First-principles data

[ωB97X-V] post-reactive complex for MoOF4 + Al(CH3)3 → MoO(CH3)F3 + Al(CH3)2F (ligand exchange, gas phase), total electron spin 0: Mo–F distance (bond broken in the reaction) = 2.22 Å, Mayer bond index of the Mo-F bond that the reaction cleaves = 0.33, Al–C distance (bond broken in the reaction) = 3.42 Å, Mayer bond index of the Al-C bond that the reaction cleaves = 0.00, Mo-C bond distance (bond that forms during the reaction) = 2.11 Å, Mayer bond order of the new Mo–C bond made by the reaction = 1.16
[ωB97X-D3(BJ)] reaction MoO2F2(g) + SiH2Cl2(g) → MoO2(SiHCl2)F(g) + HF(g): Mo–F interatomic distance for the bond that reacts in the first reactant = 1.84 Å, MBO(Mo–F) for the reacting bond in the first reactant = 0.82, Hirshfeld partial charge on the Mo atom of the first reactant = 1.10 e, d(H–Si) of the reacting bond in the second reactant = 1.47 Å, MBO of the reacting H–Si bond in reactant 2 = 0.94
[ωB97X-D3(BJ)] gas-phase reaction MoOF4 + Si(NH2)(OSiH3)3 → MoO(NH2)F3 + SiF(OSiH3)3, second reactant: a molecular model of an amino group on oxide; surface modeled: silicon oxynitride: Mo–F interatomic distance for the bond that reacts in the first reactant = 1.84 Å, MBO(Mo–F) for the reacting bond in the first reactant = 0.90, Hirshfeld partial charge on the Mo atom of the first reactant = 1.13 e, d(Si–N) of the reacting bond in the second reactant = 1.70 Å, MBO of the reacting Si–N bond in reactant 2 = 1.31, net atomic charge of the reacting Si in reactant 2 by Hirshfeld partitioning = 0.58 e
[ωB97X-D3(BJ)] transition state of the gas-phase reaction MoOF4 + B(OH)(OSiH3)2 → MoO(OB(OSiH3)2)F3 + HF, singlet path; second reactant: a molecular model of boron's hydroxyl; surface modeled: silica: d(Mo–F) of the breaking bond = 2.18 Å, Mo-F Mayer bond order (breaking bond) = 0.43, d(H–O) of the breaking bond = 1.16 Å, H-O Mayer bond order (breaking bond) = 0.50, d(Mo–O) of the forming bond = 2.07 Å, MBO(Mo···O) for the bond being formed = 0.55
[ωB97X-D3(BJ)] gaseous MoF⁻, quintet, anion of: molybdenum monofluoride (remark: a ground state's spin is unsure): Mo-F internuclear distance = 1.946 Å
[ωB97X-D3(BJ)] the gas-phase reaction MoOF4 + Si(OH)2(OSiH3)2 → MoO(OSi(OH)(OSiH3)2)F3 + HF, second reactant: a molecular model of a geminal silanol; surface modeled: silica: Mo–F interatomic distance for the bond that reacts in the first reactant = 1.84 Å, MBO(Mo–F) for the reacting bond in the first reactant = 0.90, Hirshfeld partial charge on the Mo atom of the first reactant = 1.13 e, d(H–O) of the reacting bond in the second reactant = 0.96 Å, MBO of the reacting H–O bond in reactant 2 = 0.93
[ωB97X-D3(BJ)] the reactant complex of the gas-phase reaction MoOF4 + SiH(OSiH3)3 → MoO(Si(OSiH3)3)F3 + HF, singlet; second reactant: a molecular model of a hydride; surface modeled: silica: Mo–F distance (bond broken in the reaction) = 1.84 Å, Mayer bond index of the Mo-F bond that the reaction cleaves = 0.93, H–Si distance (bond broken in the reaction) = 1.46 Å, Mayer bond index of the H-Si bond that the reaction cleaves = 0.99, Mo-Si bond distance (bond that forms during the reaction) = 3.52 Å, Mayer bond order of the new Mo–Si bond made by the reaction = 0.00
[ωB97X-D3(BJ)] the gas-phase reaction MoOF4 + cyclo[NHSiH2NHSiH2] → MoO(NHSiH2NHSiH2F)F3, second reactant: a molecular model of a silazane ring of two Si; surface modeled: silicon nitride: Mo–F interatomic distance for the bond that reacts in the first reactant = 1.84 Å, MBO(Mo–F) for the reacting bond in the first reactant = 0.90, Hirshfeld partial charge on the Mo atom of the first reactant = 1.13 e
[ωB97X-D3(BJ)] gaseous MoF4, name: molybdenum tetrafluoride: centre-to-ligand Mo–F distance = 1.851 Å, smallest angle subtended at molybdenum by two bonded fluorine atoms = 109 deg, θ_max(F–Mo–F) = 110 deg
[ωB97X-D3(BJ)] gaseous MoF4Cl⁺, singlet, cation of: chlorotetrafluoromolybdenum: centre-to-ligand Mo–F distance = 1.781 Å, Mo-Cl internuclear distance = 2.119 Å, smallest Cl–Mo–F bond angle = 106 deg, widest Cl–Mo–F angle = 107 deg, smallest angle subtended at molybdenum by two bonded fluorine atoms = 85 deg, θ_max(F–Mo–F) = 148 deg